Relaxed structures from a DFT study of these cases:
- C on O's site with added H near the interface of amorphous Al2O3 on amorphous InGaZnO4
- C on O's site near the interface of amorphous Al2O3 on amorphous InGaZnO4

They can include metastable forms and reference structures, such as a clean host or a free molecule. Learned potentials proposed many of the starting structures, and made any amorphous part.

A periodic cell (Al52CGa20In20O157Zn20, charge +4), relaxed in r2SCAN:
270
Lattice="11 0 0 0 11 0 0 0 25.6374" pbc="T T T"
O 0.174 10.022 0.221
Ga 8.577 3.377 0.321
In 2.439 3.714 0.336
O 7.614 9.404 0.315
Zn 3.634 0.629 0.737
Zn 6.947 0.134 0.836
O 4.835 5.562 0.798
O 1.487 7.915 1.01
In 3.59 8.056 0.968
In 0.286 6.246 1.196
In 9.45 9.022 1.156
O 5.982 3.056 1.335
O 8.375 5.026 1.261
Ga 6.52 4.853 1.358
O 3.155 2.27 1.697
O 9.46 2.559 1.701
O 3.328 9.988 1.706
O 0.557 0.889 1.821
Zn 1.44 9.941 1.838
O 1.209 4.551 2.048
Zn 0.309 2.83 2.116
O 5.709 0.195 2.337
O 9.807 7.337 2.476
O 8.849 10.491 2.56
Ga 5.844 1.955 2.753
O 4.478 7.755 2.924
O 6.45 5.55 3.086
Ga 10.401 0.264 3.181
Zn 8.584 5.792 3.209
Ga 2.903 2.014 3.517
O 1.238 6.701 3.515
O 0.431 9.663 3.495
Zn 8.923 2.786 3.577
In 4.377 9.9 3.603
O 7.316 1.879 3.799
Ga 1.466 4.871 3.947
O 4.651 2.614 4.003
O 1.398 2.941 4.024
Ga 10.887 7.888 3.95
Zn 3.092 7.068 4.143
O 2.934 0.351 4.228
Zn 5.124 4.632 4.212
O 9.489 4.434 4.331
In 6.158 7.327 4.377
In 7.591 10.857 4.399
O 3.283 5.101 4.532
O 6.167 9.364 4.503
O 10.117 1.38 4.58
O 8.062 6.804 5.042
Zn 1.662 10.068 5.038
O 3.086 8.754 5.068
Zn 0.086 2.925 5.611
O 6.316 4.056 5.63
Ga 5.66 2.334 5.715
O 10.754 8.001 5.717
O 0.93 4.902 5.803
O 8.935 10.074 5.761
O 6.537 0.802 6.009
In 8.406 4.856 6.082
O 5.075 6.712 6.093
In 2.779 4.126 6.513
O 4.035 2.344 6.622
In 8.808 8.179 6.719
O 0.976 10.676 6.735
Zn 0.371 6.479 6.784
In 9.93 0.517 6.89
O 9.648 2.68 7.032
In 3.952 8.235 6.955
Zn 2.711 0.873 7.087
O 1.435 2.549 7.091
O 4.165 10.33 7.329
O 9.523 6.185 7.423
Zn 5.71 5.4 7.48
O 1.854 7.597 7.579
O 7.033 8.715 7.797
In 6.394 10.753 7.775
O 7.442 4.475 7.898
Ga 0.901 9.199 7.883
O 4.024 4.518 8.092
O 8.394 0.403 8.366
O 10.175 8.864 8.434
O 6.001 1.877 8.597
In 8.014 2.565 8.573
Ga 4.337 2.688 8.602
In 0.223 3.06 8.766
O 3.269 1.135 9.072
Zn 8.6 5.514 9.101
O 4.208 8.264 9.072
O 10.898 0.991 9.155
Ga 3.852 10.157 9.24
O 5.921 6.086 9.351
O 1.946 9.7 9.365
Zn 2.268 7.529 9.589
O 9.47 3.805 9.678
In 6.319 8.122 9.693
O 5.654 10.386 9.86
Zn 1.567 0.514 9.978
O 1.673 3.871 9.989
Ga 9.997 7.912 10.055
O 8.325 7.074 10.229
In 9.344 0.193 10.346
O 0.473 6.886 10.33
O 4.497 3.372 10.426
Ga 4.678 5.246 10.385
Zn 5.981 1.327 10.554
O 7.888 1.723 10.624
O 3.167 6.335 10.797
Ga 2.828 2.977 11.214
O 9.722 9.352 11.208
O 2.093 1.357 11.593
In 1.161 5.296 11.586
In 9.123 2.993 11.719
O 3.385 9.33 11.776
Zn 7.491 6.345 11.982
Ga 4.197 7.475 11.978
O 5.884 8.44 11.973
O 5.388 5.893 12.07
O 10.046 0.968 12.268
O 5.143 1.201 12.257
O 10.995 3.543 12.29
Zn 4.996 10.301 12.339
O 8.109 4.629 12.454
O 2.743 4.153 12.604
Ga 0.791 1.246 12.858
Ga 9.759 8.963 13.01
O 8.278 7.785 13.238
Ga 2.241 9.121 13.236
O 0.492 8.286 13.34
Zn 4.306 4.829 13.427
O 3.181 7.371 13.483
O 0.419 5.599 13.559
Ga 5.928 1.989 13.674
O 7.803 2.172 13.723
Ga 6.652 8.447 13.78
O 1.428 10.748 13.776
O 5.843 3.792 14.017
Al 10.984 3.963 14.07
Al 7.682 4.077 14.071
O 6.229 10.201 14.07
O 0.519 2.221 14.386
Al 0.58 6.978 14.546
O 9.469 10.051 14.474
In 9.323 1.161 14.812
O 9.345 3.804 14.87
O 7.391 5.588 15.06
O 2.987 9.245 15.099
O 5.673 7.618 15.232
O 4.045 5.691 15.324
Al 3.529 7.509 15.29
O 5.311 1.458 15.384
O 10.149 7.285 15.516
Al 1.78 10.454 15.512
O 1.876 6.75 15.677
Al 6.18 10.945 15.668
O 2.983 3.36 15.773
Al 5.741 5.725 15.818
O 0.621 4.229 15.901
Al 9.746 9.021 15.902
Al 2.364 5.03 16.029
Al 8.616 6.522 15.982
Al 1.307 2.486 16.06
O 7.821 0.35 16.244
O 2.135 0.955 16.278
O 8.135 8.283 16.302
Al 4.541 2.771 16.372
O 0.346 9.701 16.358
O 10.457 1.92 16.627
Al 9.758 3.641 16.675
O 5.66 4.13 16.782
O 5.493 9.778 16.8
Al 6.469 8.234 16.901
O 8.925 5.228 17.189
O 8.033 2.898 17.267
O 3.852 7.672 17.259
O 6.592 6.402 17.379
Al 7.217 4.42 17.589
Al 7.859 1.233 17.777
O 2.334 5.235 17.815
Al 4.096 9.328 17.76
O 2.635 10.174 17.791
O 4.207 1.929 17.899
O 1.512 2.595 18.041
Al 2.558 1.05 18.09
Al 0.887 9.581 18.063
Al 2.656 6.874 18.321
O 10.36 3.656 18.487
Al 10.826 1.856 18.577
O 1.257 7.908 18.562
O 6.431 0.624 18.669
O 6.727 8.522 18.687
O 10.164 9.15 18.695
O 0.751 0.223 18.824
O 9.244 0.949 18.834
Al 1.196 4.268 18.802
Al 7.195 6.821 19.116
O 7.416 4.785 19.327
Al 9.41 5.036 19.277
O 8.948 6.819 19.288
Al 5.02 1.582 19.443
Al 10.628 7.5 19.38
O 0.216 5.706 19.519
O 4.513 9.39 19.566
Al 6.347 10.012 19.686
Al 9.497 10.431 19.68
O 3.229 0.923 19.911
O 3.481 6.725 19.897
O 0.468 2.005 20.406
O 2.164 4.127 20.361
O 5.974 6.468 20.387
O 7.966 10.198 20.435
O 5.858 2.906 20.466
Al 0.996 0.288 20.639
Al 4.808 7.806 20.667
Al 6.167 4.722 20.788
Al 3.705 10.472 20.836
O 5.507 0.417 20.904
O 2.011 9.761 20.878
O 9.572 4.644 20.992
Al 2.983 5.52 21.096
O 10.861 7.632 21.137
O 10.386 10.553 21.182
O 6.106 8.883 21.405
Al 1.429 2.957 21.479
Al 10.986 5.748 21.58
Al 6.597 1.745 21.666
Al 1.495 8.181 21.753
O 4.443 4.753 21.879
O 1.721 6.349 22.007
O 3.617 8.193 21.995
Al 7.538 9.652 22.005
O 8.189 2.399 22.22
O 7.121 4.887 22.364
O 1.159 0.615 22.464
O 2.832 2.449 22.532
Al 8.803 4.156 22.457
O 0.536 3.983 22.552
Al 10.823 10.524 22.869
O 3.883 10.779 22.866
O 7.22 0.197 22.972
Al 4.237 3.365 22.959
O 5.565 2.134 23.13
O 9.849 5.795 23.129
O 8.474 8.806 23.241
O 0.615 8.972 23.259
Al 2.557 0.912 23.374
Al 3.968 8.985 23.472
Al 5.523 0.225 23.655
Al 8.573 1.517 23.741
Al 9.298 7.258 23.836
Al 6.618 5.549 23.904
O 10.043 0.575 24.104
O 5.592 9.357 24.105
O 9.353 3.466 24.187
Al 0.095 4.031 24.224
O 5.05 6.408 24.366
O 7.593 6.897 24.476
Al 7.13 8.613 24.512
O 4.133 3.45 24.735
O 2.783 8.747 24.672
O 2.162 0.644 25.023
O 6.761 4.209 24.989
Al 0.991 8.62 24.988
O 1.064 5.212 25.134
Al 5.8 2.636 25.175
O 5.255 0.852 25.291
O 7.63 1.772 25.266
O 0.615 2.67 25.328
O 10.296 7.639 25.258
Al 0.433 0.86 25.561
C 4.619 6.462 25.57

A periodic cell (Al52CGa20In20O157Zn20, charge +2), relaxed in r2SCAN:
270
Lattice="11 0 0 0 11 0 0 0 25.6374" pbc="T T T"
Ga 8.451 3.697 0.303
O 7.68 9.469 0.307
O 0.246 9.966 0.293
In 2.596 3.92 0.534
Zn 3.642 0.517 0.755
Zn 7.275 0.26 0.999
O 9.076 5.29 1.047
In 3.574 7.673 1.03
O 1.436 7.751 1.034
In 0.057 6.128 1.135
In 9.48 9.029 1.164
O 5.923 3.258 1.282
Ga 5.574 5.145 1.348
O 9.102 2.597 1.627
O 3.715 5.336 1.585
O 3.34 9.805 1.645
O 3.138 2.194 1.661
Zn 0 2.892 1.712
O 0.462 0.98 1.8
Zn 1.479 9.69 1.88
O 5.706 0.3 2.213
O 0.936 4.464 2.184
O 8.796 10.611 2.517
Ga 5.78 2.066 2.639
O 9.723 7.469 2.555
Zn 8.502 5.752 2.901
O 6.435 5.602 2.963
O 4.503 7.749 3.016
Ga 10.402 0.317 3.146
Ga 2.88 2.012 3.463
O 0.396 9.703 3.502
In 4.412 9.915 3.491
Zn 8.837 2.839 3.551
O 1.185 6.721 3.624
O 7.17 1.973 3.845
O 4.621 2.684 3.947
Ga 1.388 4.867 3.971
Ga 10.829 7.908 3.997
O 2.962 0.332 4.144
O 9.308 4.541 4.236
Zn 5.032 4.722 4.153
Zn 3.033 7.107 4.173
O 1.645 2.985 4.344
In 6.164 7.402 4.36
O 10.053 1.477 4.492
O 6.194 9.474 4.457
In 7.619 10.968 4.452
O 3.225 5.189 4.621
Zn 1.686 10.113 5.001
O 8.028 6.949 5.092
O 3.094 8.798 5.091
Ga 5.713 2.379 5.58
Zn 0.09 2.824 5.627
O 6.229 4.167 5.588
O 0.803 4.843 5.842
O 10.769 8.062 5.781
O 8.966 10.133 5.788
In 8.315 5.007 5.986
O 6.674 0.939 6.118
O 5.134 6.779 6.109
In 2.742 4.003 6.386
O 4.101 2.284 6.58
In 8.785 8.228 6.722
O 1.002 10.667 6.735
Zn 0.342 6.454 6.753
In 3.956 8.241 6.946
In 9.955 0.444 7.054
Zn 2.749 0.849 7.076
O 9.703 2.566 7.097
O 1.457 2.476 7.153
Zn 5.658 5.345 7.403
O 9.478 6.237 7.418
O 4.208 10.334 7.355
O 1.862 7.552 7.577
O 7.45 4.448 7.818
O 7.031 8.777 7.824
Ga 0.908 9.145 7.815
In 6.372 10.802 7.814
O 3.969 4.48 8.022
O 10.182 8.908 8.439
O 8.37 0.373 8.472
In 8.015 2.557 8.534
Ga 4.326 2.681 8.54
O 5.999 1.89 8.657
In 0.218 3.052 8.761
Zn 8.559 5.518 9.043
O 3.273 1.127 9.08
O 4.215 8.259 9.078
O 10.867 0.985 9.242
O 5.914 6.048 9.298
O 1.948 9.676 9.325
Ga 3.851 10.15 9.255
Zn 2.255 7.528 9.572
O 9.453 3.826 9.654
In 6.311 8.093 9.661
O 5.617 10.404 9.947
Zn 1.568 0.482 9.953
O 1.65 3.876 9.996
Ga 9.983 7.929 10.037
O 8.312 7.076 10.212
Ga 4.66 5.234 10.337
O 0.457 6.906 10.34
In 9.302 0.212 10.439
O 4.476 3.366 10.397
Zn 5.946 1.424 10.583
O 7.878 1.765 10.667
O 3.155 6.329 10.778
Ga 2.811 2.966 11.19
O 9.721 9.351 11.231
O 2.07 1.343 11.575
In 1.166 5.306 11.573
In 9.129 3.052 11.687
O 3.39 9.31 11.77
O 5.379 5.874 12.028
Zn 7.471 6.349 11.96
Ga 4.196 7.461 11.96
O 5.896 8.409 11.969
Zn 5.052 10.294 12.218
O 5.116 1.21 12.281
O 10.986 3.57 12.273
O 10.027 0.984 12.391
O 8.091 4.642 12.46
O 2.744 4.14 12.588
Ga 0.818 1.223 12.882
Ga 9.772 8.922 13.022
O 8.28 7.762 13.24
Ga 2.269 9.112 13.245
O 0.516 8.275 13.348
Zn 4.301 4.825 13.406
O 3.204 7.349 13.482
O 0.456 5.598 13.561
Ga 5.903 1.993 13.697
O 7.769 2.176 13.748
Ga 6.655 8.443 13.774
O 1.454 10.733 13.8
O 5.832 3.803 14.03
Al 0.018 3.96 14.058
Al 7.688 4.06 14.07
O 6.254 10.199 14.053
O 0.634 2.267 14.361
O 9.482 10.02 14.475
Al 0.605 6.97 14.556
In 9.32 1.142 14.756
O 9.373 3.784 14.842
O 7.409 5.565 15.062
O 3.014 9.224 15.095
O 5.687 7.597 15.221
O 4.06 5.676 15.327
Al 3.557 7.491 15.291
O 5.315 1.442 15.408
O 10.165 7.272 15.514
Al 1.818 10.435 15.54
O 1.899 6.742 15.686
Al 6.198 10.928 15.659
O 3.009 3.355 15.791
Al 5.757 5.69 15.812
O 0.639 4.231 15.907
Al 9.763 9.008 15.908
Al 2.382 5.02 16.041
Al 8.629 6.508 15.979
Al 1.335 2.481 16.055
O 7.843 0.332 16.223
O 2.166 0.951 16.279
O 8.15 8.267 16.296
Al 4.552 2.75 16.403
O 0.365 9.682 16.357
O 10.482 1.904 16.581
Al 9.785 3.624 16.653
O 5.679 4.106 16.795
O 5.505 9.755 16.781
Al 6.481 8.213 16.893
O 8.057 2.878 17.244
O 8.947 5.21 17.171
O 3.874 7.651 17.258
O 6.615 6.383 17.365
Al 7.247 4.399 17.587
Al 7.887 1.211 17.758
O 2.36 5.218 17.824
Al 4.116 9.308 17.76
O 2.65 10.15 17.752
O 4.216 1.908 17.93
O 1.528 2.588 18.029
Al 2.561 1.031 18.104
Al 0.903 9.567 18.064
Al 2.673 6.861 18.325
O 10.374 3.639 18.466
O 1.274 7.895 18.547
O 6.458 0.6 18.636
Al 10.849 1.848 18.574
O 6.744 8.504 18.668
O 10.187 9.145 18.701
O 0.785 0.219 18.798
O 9.275 0.931 18.811
Al 1.211 4.253 18.813
Al 7.213 6.803 19.112
O 7.45 4.774 19.316
Al 9.437 5.024 19.272
O 8.968 6.809 19.28
Al 10.652 7.49 19.386
Al 5.067 1.562 19.453
O 0.234 5.701 19.489
O 4.516 9.367 19.549
Al 6.36 9.989 19.68
Al 9.525 10.429 19.694
O 3.179 0.893 19.933
O 3.482 6.715 19.902
O 0.487 2.005 20.383
O 2.159 4.109 20.378
O 5.978 6.441 20.355
O 7.985 10.197 20.42
O 5.928 2.869 20.452
Al 1.069 0.293 20.617
Al 4.821 7.786 20.668
Al 6.187 4.696 20.793
O 5.488 0.39 20.851
O 2.033 9.733 20.867
Al 3.733 10.451 20.861
O 9.624 4.607 20.972
Al 2.995 5.5 21.099
O 10.896 7.625 21.138
O 10.441 10.563 21.17
O 6.135 8.858 21.35
Al 1.437 2.924 21.509
Al 0.003 5.737 21.605
Al 6.64 1.703 21.71
O 4.469 4.737 21.834
Al 1.527 8.18 21.774
O 1.74 6.334 22.014
O 3.653 8.189 22.005
Al 7.527 9.665 21.995
O 8.235 2.392 22.252
O 7.164 4.898 22.335
O 1.204 0.661 22.434
Al 8.85 4.158 22.454
O 2.855 2.474 22.581
O 0.537 3.958 22.576
O 7.145 0.195 22.883
Al 10.874 10.551 22.865
O 3.892 10.744 22.86
Al 4.265 3.399 22.988
O 5.572 2.163 23.094
O 9.817 5.825 23.069
O 8.495 8.854 23.218
O 0.689 9.011 23.266
Al 2.601 0.91 23.39
Al 3.983 8.936 23.525
Al 5.526 0.228 23.696
Al 8.684 1.651 23.839
Al 9.311 7.295 23.796
Al 6.709 5.559 23.9
O 10.089 0.563 24.129
O 5.616 9.357 24.103
O 9.406 3.442 24.19
Al 0.185 3.924 24.276
O 5.13 6.409 24.335
O 7.634 6.947 24.439
Al 7.17 8.662 24.53
O 4.238 3.603 24.735
O 2.814 8.524 24.699
O 6.914 4.188 24.922
O 2.168 0.516 24.996
Al 1.022 8.539 25.007
Al 5.83 2.652 25.149
O 5.118 0.944 25.229
O 7.563 1.725 25.228
O 1.087 5.14 25.171
O 10.315 7.68 25.191
O 0.651 2.599 25.377
Al 0.5 0.789 25.59
C 5.121 6.532 25.604

A periodic cell (Al52CGa20In20O157Zn20, charge +3, net moment 1 μB), relaxed in r2SCAN:
270
Lattice="11 0 0 0 11 0 0 0 25.6374" pbc="T T T"
C 4.888 6.072 0.24
O 0.227 10.008 0.224
Ga 8.314 3.528 0.344
O 7.623 9.438 0.299
In 2.532 3.883 0.355
Zn 3.672 0.663 0.731
O 3.665 5.742 0.682
Zn 6.915 0.176 0.764
O 1.414 7.937 1.11
In 3.519 7.911 1.114
O 6.016 3.222 1.236
O 8.22 5.208 1.242
In 9.464 9.077 1.151
Ga 6.337 5.169 1.277
In 0.217 6.254 1.284
O 9.29 2.68 1.637
O 3.34 9.959 1.636
O 3.138 2.32 1.66
Zn 0.162 2.898 1.714
O 0.524 0.958 1.772
Zn 1.46 9.958 1.848
O 5.631 0.352 2.217
O 1.047 4.517 2.167
O 9.77 7.413 2.511
O 8.869 10.54 2.571
Ga 5.87 2.106 2.653
O 4.426 7.788 2.987
O 6.343 5.651 3.096
Ga 10.426 0.332 3.154
Zn 8.497 5.844 3.161
Ga 2.918 2.067 3.471
Zn 8.92 2.854 3.546
O 0.444 9.728 3.512
In 4.399 9.976 3.524
O 1.196 6.728 3.572
O 7.277 1.956 3.8
O 4.67 2.683 3.952
Ga 1.392 4.878 4.007
Ga 10.866 7.953 3.972
O 2.941 0.376 4.13
Zn 5.061 4.703 4.214
Zn 3.029 7.128 4.245
O 1.626 3.003 4.318
O 9.409 4.525 4.305
In 6.137 7.412 4.39
O 6.213 9.46 4.373
In 7.649 10.952 4.42
O 10.108 1.479 4.508
O 3.237 5.197 4.575
O 8.041 6.893 5.045
Zn 1.695 10.147 5.028
O 3.116 8.834 5.103
Ga 5.685 2.365 5.636
Zn 0.1 2.846 5.645
O 6.266 4.125 5.635
O 10.758 8.052 5.747
O 8.962 10.138 5.797
O 0.851 4.892 5.866
O 6.598 0.87 6.045
In 8.359 4.949 6.049
O 5.097 6.779 6.11
In 2.75 4.042 6.425
O 4.069 2.305 6.591
In 8.794 8.228 6.718
O 1 10.691 6.75
Zn 0.349 6.494 6.786
In 9.95 0.475 7.042
In 3.96 8.265 6.983
Zn 2.733 0.872 7.115
O 9.679 2.61 7.085
O 1.446 2.508 7.157
Zn 5.677 5.373 7.441
O 9.485 6.246 7.425
O 4.191 10.354 7.37
O 1.865 7.595 7.581
O 7.018 8.764 7.796
In 6.378 10.805 7.806
O 7.453 4.476 7.872
Ga 0.918 9.188 7.859
O 3.988 4.501 8.03
O 10.183 8.912 8.43
O 8.369 0.392 8.455
O 6.004 1.902 8.635
In 8.019 2.577 8.571
Ga 4.334 2.704 8.569
In 0.227 3.072 8.784
O 3.277 1.151 9.097
Zn 8.578 5.538 9.082
O 4.214 8.285 9.102
O 10.869 1 9.227
O 5.909 6.087 9.314
Ga 3.86 10.176 9.283
O 1.951 9.704 9.357
Zn 2.262 7.544 9.591
O 9.47 3.841 9.669
In 6.323 8.127 9.681
O 5.648 10.421 9.918
Zn 1.565 0.51 9.975
O 1.677 3.892 9.995
Ga 9.993 7.941 10.038
O 8.318 7.102 10.217
O 0.462 6.907 10.321
In 9.309 0.221 10.433
O 4.493 3.389 10.408
Ga 4.677 5.258 10.369
Zn 5.962 1.404 10.589
O 7.887 1.773 10.662
O 3.163 6.347 10.794
Ga 2.827 2.982 11.206
O 9.735 9.366 11.221
O 2.093 1.357 11.586
In 1.177 5.321 11.581
In 9.148 3.05 11.704
O 3.394 9.341 11.784
O 5.39 5.9 12.048
Zn 7.478 6.358 11.975
Ga 4.203 7.49 11.971
O 5.897 8.44 11.964
O 5.116 1.228 12.288
O 0.02 3.561 12.268
Zn 5.029 10.315 12.305
O 10.043 1.004 12.373
O 8.091 4.64 12.438
O 2.75 4.156 12.601
Ga 0.834 1.237 12.886
Ga 9.779 8.926 13.012
O 8.28 7.772 13.226
O 0.521 8.277 13.328
Ga 2.264 9.127 13.258
Zn 4.302 4.847 13.417
O 3.203 7.366 13.484
O 0.438 5.607 13.555
Ga 5.892 2.007 13.718
O 7.759 2.176 13.727
Ga 6.658 8.449 13.777
O 1.453 10.749 13.811
O 5.832 3.817 14.034
Al 0.041 3.958 14.054
Al 7.693 4.057 14.052
O 6.239 10.205 14.063
O 0.65 2.263 14.375
O 9.485 10.039 14.441
Al 0.594 6.982 14.551
In 9.344 1.167 14.724
O 9.386 3.755 14.806
O 7.402 5.568 15.025
O 2.997 9.237 15.104
O 5.665 7.6 15.199
O 4.046 5.671 15.33
Al 3.551 7.501 15.294
O 5.326 1.447 15.442
O 10.149 7.305 15.493
Al 1.806 10.453 15.557
O 1.888 6.745 15.677
Al 6.218 10.932 15.674
O 3.008 3.348 15.848
Al 5.749 5.66 15.788
O 0.639 4.229 15.896
Al 8.615 6.526 15.944
Al 9.731 9.04 15.891
Al 2.372 5.023 16.049
Al 1.335 2.475 16.091
O 7.896 0.309 16.18
O 2.179 0.953 16.332
O 8.114 8.283 16.253
O 0.337 9.709 16.351
Al 4.535 2.721 16.459
O 10.5 1.911 16.599
Al 9.817 3.639 16.632
O 5.679 4.079 16.804
O 5.488 9.769 16.784
Al 6.446 8.211 16.865
O 8.947 5.207 17.1
O 8.085 2.872 17.176
O 3.85 7.675 17.231
O 6.607 6.377 17.317
Al 7.278 4.386 17.532
Al 8 1.21 17.692
O 2.318 5.245 17.821
Al 4.092 9.323 17.767
O 2.607 10.139 17.796
O 4.229 1.862 18.026
O 1.541 2.598 18.091
Al 0.847 9.569 18.061
Al 2.534 1.014 18.184
Al 2.636 6.893 18.299
O 10.384 3.671 18.463
O 1.203 7.889 18.541
O 6.579 0.585 18.553
Al 10.861 1.886 18.637
O 6.729 8.49 18.646
O 10.125 9.149 18.683
O 0.706 0.198 18.836
O 9.287 0.986 18.853
Al 1.243 4.293 18.877
Al 7.213 6.778 19.034
O 8.952 6.776 19.198
O 7.478 4.737 19.26
Al 9.415 4.997 19.285
Al 5.362 1.628 19.352
Al 10.584 7.489 19.363
O 0.204 5.706 19.568
O 4.513 9.393 19.551
Al 6.378 9.986 19.655
Al 9.557 10.465 19.698
O 3.493 6.781 19.82
O 2.881 0.804 20.041
O 6.019 6.406 20.277
O 0.482 2.046 20.435
O 2.194 4.27 20.447
O 8.003 10.215 20.431
O 6.042 2.871 20.455
Al 1.148 0.311 20.637
Al 4.888 7.741 20.595
O 5.465 0.45 20.728
Al 6.202 4.687 20.764
Al 3.735 10.492 20.869
O 9.574 4.58 20.993
O 2.104 9.559 21.002
O 10.667 7.621 21.145
Al 3.079 5.755 21.217
O 10.485 10.523 21.177
O 6.116 8.888 21.304
Al 1.479 3.016 21.483
Al 10.971 5.703 21.575
Al 6.587 1.655 21.792
O 4.5 4.726 21.823
Al 1.218 8.216 21.781
O 1.636 6.461 22.017
Al 7.533 9.616 21.977
O 4.044 7.391 22.117
O 8.22 2.324 22.299
O 7.161 4.927 22.305
O 1.21 0.597 22.468
O 2.836 2.467 22.541
Al 8.787 4.137 22.46
O 0.561 4.014 22.583
O 3.909 10.794 22.722
O 6.96 0.062 22.898
Al 4.238 3.394 22.935
Al 10.858 10.571 22.876
O 5.612 2.308 23.113
O 9.838 5.76 23.13
O 8.46 8.788 23.237
Al 2.645 0.882 23.332
O 0.567 8.984 23.324
Al 4.194 7.83 23.738
Al 5.375 10.796 23.692
Al 6.582 5.546 23.841
Al 9.298 7.232 23.826
Al 8.739 1.71 23.88
O 10.103 0.606 24.138
O 5.517 9.018 24.147
O 9.363 3.459 24.232
Al 0.092 4.045 24.25
O 7.595 6.855 24.447
O 4.978 6.268 24.463
Al 7.167 8.558 24.541
O 4.143 3.453 24.716
O 2.823 8.255 24.7
O 6.818 4.163 24.838
O 2.219 0.566 24.982
Al 5.804 2.598 25
Al 0.995 8.53 25.023
O 5.229 0.765 25.166
O 0.946 5.229 25.23
O 7.596 1.752 25.251
O 0.682 2.669 25.323
O 10.271 7.634 25.268
Al 0.52 0.833 25.517
